With RPBE on rescaled r2SCAN geometries, we obtain for nitrogen trapped by the aluminum vacancy in CuAl$_2$ (I4/mcm, no. 140) (nitrogen with 4 Al in its first coordination shell) (remark: not checked against measurements) an interstitial N–vacancy binding energy without zero-point correction (positive = attractive) of 0.23 eV and a N–vacancy binding energy (relative to interstitial N, positive for attraction, with r2SCAN ZPE correction) of 0.23 eV.
Calculations on nitrogen trapped by the aluminum vacancy in OsAl (Pm-3m, no. 221) (N with 2 Al and 3 Os neighbors, one Os leaving its site to form the antisite Os_Al) with RPBE on rescaled r2SCAN geometries (remark: not checked against measurements; the lone vacancy reconstructs, with one Os atom moved from its own site to a site of Al) yield an interstitial N–vacancy binding energy without zero-point correction (positive = attractive) of 0.80 eV and a N–vacancy binding energy (relative to interstitial N, positive for attraction, with r2SCAN ZPE correction) of 0.80 eV.
With r2SCAN on rescaled RPBE geometries, we obtain for the bound vacancy–nitrogen pair in Co (P6$_3$/mmc, no. 194) (ferromagnetic, N with 5 Co neighbors) (remark: not checked against measurements; this functional tends to overestimate metals' moments) an interstitial N–vacancy binding energy without zero-point correction (positive = attractive) of 0.50 eV and a ZPE-corrected binding energy E$_b$ between interstitial N and the vacancy (RPBE ZPE, positive when binding is favourable) of 0.51 eV.
Calculations on the bound vacancy–nitrogen pair in Cu (Fm-3m, no. 225) (nitrogen with 5 Cu in its first coordination shell) with r2SCAN (remark: not checked against measurements) yield an interstitial N–vacancy binding energy without zero-point correction (positive = attractive) of 0.36 eV and an E$_b$ of interstitial N to the vacancy (with ZPE, E$_b$ > 0 for attraction) of 0.37 eV.
With PBEsol on rescaled r2SCAN geometries, we obtain for the bound vacancy–nitrogen pair in Pt (Fm-3m, no. 225) (nitrogen with 4 Pt in its first coordination shell) (remark: not checked against measurements; run without spin, though r2SCAN would give the crystal moments; a site further from the vacancy may bind it more) an interstitial N–vacancy binding energy without zero-point correction (positive = attractive) of 0.12 eV and a N–vacancy binding energy (relative to interstitial N, positive for attraction, with r2SCAN ZPE correction) of 0.12 eV.
Calculations on N trapped at a vacancy in Ir (Fm-3m) (N next to 3 Ir) with r2SCAN (remark: not checked against measurements) yield an interstitial N–vacancy binding energy without zero-point correction (positive = attractive) of 0.81 eV and an E$_b$ of interstitial N to the vacancy (with ZPE, E$_b$ > 0 for attraction) of 0.85 eV.
Calculations on nitrogen trapped by the nickel vacancy in NiSi (Pnma, no. 62) (N adjacent to 3 Si and 1 Ni) with RPBE on rescaled r2SCAN geometries (remark: not checked against measurements) yield an interstitial N–vacancy binding energy without zero-point correction (positive = attractive) of 1.81 eV and a N–vacancy binding energy (relative to interstitial N, positive for attraction, with r2SCAN ZPE correction) of 1.81 eV.
Calculations on the bound vacancy–nitrogen pair in Rh (Fm-3m, no. 225) (nitrogen with 5 Rh in its first coordination shell) with r2SCAN (remark: not checked against measurements) yield an interstitial N–vacancy binding energy without zero-point correction (positive = attractive) of 0.90 eV and an E$_b$ of interstitial N to the vacancy (with ZPE, E$_b$ > 0 for attraction) of 0.89 eV.
Calculations on nitrogen trapped by the silicon vacancy in TiSi$_2$ (Fddd, no. 70) (N adjacent to 1 Si and 3 Ti) with r2SCAN (remark: not checked against measurements) yield an interstitial N–vacancy binding energy without zero-point correction (positive = attractive) of 1.13 eV and an E$_b$ of interstitial N to the vacancy (with ZPE, E$_b$ > 0 for attraction) of 1.16 eV.
Calculations on the bound vacancy–nitrogen pair in Pd (Fm-3m, no. 225) (nitrogen with 5 Pd in its first coordination shell) with r2SCAN (remark: not checked against measurements; run without spin, though r2SCAN would give the crystal moments) yield an interstitial N–vacancy binding energy without zero-point correction (positive = attractive) of 0.34 eV and an E$_b$ of interstitial N to the vacancy (with ZPE, E$_b$ > 0 for attraction) of 0.35 eV.
With RPBE on rescaled r2SCAN geometries, we obtain for N trapped at a vacancy of Si in IrSi (Pnma) (N next to 4 Ir, host Ir displaced off the lattice sites) (remark: not checked against measurements) an interstitial N–vacancy binding energy without zero-point correction (positive = attractive) of 0.92 eV and a N–vacancy binding energy (relative to interstitial N, positive for attraction, with r2SCAN ZPE correction) of 0.94 eV.
With PBEsol on rescaled r2SCAN geometries, we obtain for nitrogen trapped by the aluminum vacancy in Al$_3$Sc (Pm-3m, no. 221) (N adjacent to 3 Al and 2 Sc) (remark: not checked against measurements) an interstitial N–vacancy binding energy without zero-point correction (positive = attractive) of 0.62 eV and a N–vacancy binding energy (relative to interstitial N, positive for attraction, with r2SCAN ZPE correction) of 0.61 eV.
With PBEsol on rescaled r2SCAN geometries, we obtain for the bound vacancy–nitrogen pair in Ti (P6$_3$/mmc, no. 194) (nitrogen with 6 Ti in its first coordination shell) (remark: not checked against measurements; a site further from the vacancy may bind it more) an interstitial N–vacancy binding energy without zero-point correction (positive = attractive) of -0.11 eV and a N–vacancy binding energy (relative to interstitial N, positive for attraction, with r2SCAN ZPE correction) of -0.11 eV.
Calculations on N trapped at a vacancy in W (Im-3m) (N next to 5 W) with r2SCAN (remark: not checked against measurements) yield an interstitial N–vacancy binding energy without zero-point correction (positive = attractive) of 2.62 eV and an E$_b$ of interstitial N to the vacancy (with ZPE, E$_b$ > 0 for attraction) of 2.62 eV.
Calculations on N trapped at a vacancy of Al in IrAl (Pm-3m) (N next to 3 Al and 2 Ir) with r2SCAN (remark: not checked against measurements; the real crystal is probably full of vacancies, unlike this ideal one) yield an interstitial N–vacancy binding energy without zero-point correction (positive = attractive) of 0.18 eV and an E$_b$ of interstitial N to the vacancy (with ZPE, E$_b$ > 0 for attraction) of 0.16 eV.